Calculated properties

Within r²SCAN, trigonal CaMgPd2Ge2 (P-3m1, No. 164) is found to have a ⟨V_Bader⟩(Ca) of 14.5 Å^3, a ⟨V_Bader⟩(Mg) of 5.6 Å^3, a ⟨V_Bader⟩(Pd) of 23.8 Å^3 and a ⟨V_Bader⟩(Ge) of 22.9 Å^3.

triclinic Bi5MnFe4O15 (P1, No. 1) was studied in r2SCAN+U, where its ⟨V_Bader⟩(Bi) equals 17.8 Å^3, its ⟨V_Bader⟩(Mn) equals 7.8 Å^3, its ⟨V_Bader⟩(Fe) equals 7.7 Å^3 and its ⟨V_Bader⟩(O) equals 12.4 Å^3.

Within r²SCAN, tetragonal SrCe(AsO4)2 (I-4, No. 82) is found to have a ⟨V_Bader⟩(Sr) of 15.2 Å^3, a ⟨V_Bader⟩(Ce) of 15.4 Å^3, a ⟨V_Bader⟩(As) of 7.1 Å^3 and a ⟨V_Bader⟩(O) of 13.4 Å^3.

triclinic C19H16FN3O (P-1, No. 2) was studied in r2SCAN+rVV10, where its ⟨V_Bader⟩(C) equals 10.2 Å^3, its ⟨V_Bader⟩(H) equals 6.3 Å^3, its ⟨V_Bader⟩(O) equals 18.0 Å^3, its ⟨V_Bader⟩(N) equals 12.6 Å^3 and its ⟨V_Bader⟩(F) equals 14.8 Å^3.

cubic Ca2N (Fd-3m, No. 227) was studied in r²SCAN, where its ⟨V_Bader⟩(Ca) equals 17.1 Å^3 and its ⟨V_Bader⟩(N) equals 23.0 Å^3.

monoclinic C7H4O3S (P2_1/c, No. 14) was studied in r2SCAN+rVV10, where its ⟨V_Bader⟩(C) equals 9.2 Å^3, its ⟨V_Bader⟩(H) equals 5.1 Å^3, its ⟨V_Bader⟩(O) equals 16.5 Å^3 and its ⟨V_Bader⟩(S) equals 24.4 Å^3.

monoclinic Li2FeP2O7 (P2_1, No. 4) was studied in r2SCAN+U, where its ⟨V_Bader⟩(Li) equals 3.4 Å^3, its ⟨V_Bader⟩(Fe) equals 9.6 Å^3, its ⟨V_Bader⟩(P) equals 2.8 Å^3 and its ⟨V_Bader⟩(O) equals 16.5 Å^3.

tetragonal AgAlSnS4 (I-4, No. 82) was studied in r²SCAN, where its ⟨V_Bader⟩(Ag) equals 22.1 Å^3, its ⟨V_Bader⟩(Al) equals 5.3 Å^3, its ⟨V_Bader⟩(Sn) equals 18.5 Å^3 and its ⟨V_Bader⟩(S) equals 30.8 Å^3.

Within r2SCAN+rVV10, monoclinic C10H10CuN4O6 (P2_1/c, No. 14) is found to have a ⟨V_Bader⟩(Cu) of 9.5 Å^3, a ⟨V_Bader⟩(C) of 8.7 Å^3, a ⟨V_Bader⟩(O) of 16.1 Å^3, a ⟨V_Bader⟩(N) of 11.9 Å^3 and a ⟨V_Bader⟩(H) of 3.9 Å^3.

rhombohedral Cu3RuO6 (R-3, No. 148) was studied in r2SCAN+U, where its ⟨V_Bader⟩(Cu) equals 9.3 Å^3, its ⟨V_Bader⟩(Ru) equals 9.3 Å^3 and its ⟨V_Bader⟩(O) equals 10.9 Å^3.

monoclinic ordered Ba2SnTe2.8S1.2 (Pm, No. 6) was studied in r2SCAN+rVV10, where its ⟨V_Bader⟩(Ba) equals 29.2 Å^3, its ⟨V_Bader⟩(Sn) equals 22.5 Å^3, its ⟨V_Bader⟩(Te) equals 49.3 Å^3 and its ⟨V_Bader⟩(S) equals 33.0 Å^3.

Within r²SCAN, tetragonal Ca2IrPd3Sb4 (P-4m2, No. 115) is found to have a ⟨V_Bader⟩(Ca) of 15.0 Å^3, a ⟨V_Bader⟩(Ir) of 25.3 Å^3, a ⟨V_Bader⟩(Pd) of 22.6 Å^3 and a ⟨V_Bader⟩(Sb) of 25.1 Å^3.